- CdGeO3 [C2/c]: r²SCAN a-axis lattice thermal conductivity at 300 K (r2SCAN, phonon BTE) 3.51 W/m·K, r2SCAN lattice thermal conductivity κL in the b direction at 300 K from the phonon Boltzmann equation 3.03 W/m·K, κL,c(300 K) from DFT (r2SCAN) + phonon BTE 4.02 W/m·K, Λ50 at 300 K (phonon BTE, r2SCAN) 29.6 nm, isotropic average of the lattice thermal conductivity tensor at 300 K without isotopic disorder (phonon Boltzmann equation, r2SCAN meta-GGA) 3.64 W/m·K, r2SCAN BTE 4ph share of heat-carrying phonon scattering at T = 300 K 8.0 %
- MgMnTe2 [No. 115]: r2SCAN+rVV10 (remark: without scattering by spins) a-axis lattice thermal conductivity at 300 K (r2SCAN, phonon BTE) 10.12 W/m·K, r2SCAN lattice thermal conductivity κL in the b direction at 300 K from the phonon Boltzmann equation 10.12 W/m·K, κL,c(300 K) from DFT (r2SCAN) + phonon BTE 10.58 W/m·K, isotropic average of the lattice thermal conductivity tensor at 300 K without isotopic disorder (phonon Boltzmann equation, r2SCAN meta-GGA) 10.55 W/m·K, largest eigenvalue of κ_lat (r2SCAN, phonon BTE, T = 300 K) 10.58 W/m·K